DFT results

r2SCAN+rVV10 predicts that monoclinic Ca2PdSb2 (C2/m, no. 12) has a unscreened plasma energy of free electrons of 2.98 eV, a least unscreened plasma energy over polarisations of 2.01 eV, a lowest plasmon of 13.13 eV, a sunlight absorbed by an opaque piece of 56 %, a daylight through a 10 nm film of 38 % and a width of hyperbolic range of 0.00 eV.
r²SCAN gives orthorhombic HfTi5Fe6 (Cmmm, no. 65) a unscreened plasma energy of free electrons of 3.50 eV, a least unscreened plasma energy over polarisations of 3.31 eV, a lowest plasmon of 10.28 eV, a sunlight absorbed by an opaque piece of 45 %, a daylight through a 10 nm film of 11 % and a width of hyperbolic range of 0.00 eV.
r²SCAN predicts that tetragonal ZrRh5Al4 (P4/mmm, no. 123) has a unscreened plasma energy of free electrons of 4.48 eV, a least unscreened plasma energy over polarisations of 4.28 eV, a lowest plasmon of 20.01 eV, a plasmonic quality −ε1/ε2 at 633 nm of 0.13, a sunlight absorbed by an opaque piece of 44 % and a daylight through a 10 nm film of 29 %.
r²SCAN predicts that orthorhombic Hf3CoB7 (Cmcm, no. 63) has a unscreened plasma energy of free electrons of 3.31 eV, a least unscreened plasma energy over polarisations of 3.02 eV, a lowest plasmon of 22.06 eV, a sunlight absorbed by an opaque piece of 47 %, a daylight through a 10 nm film of 26 % and a width of hyperbolic range of 0.00 eV.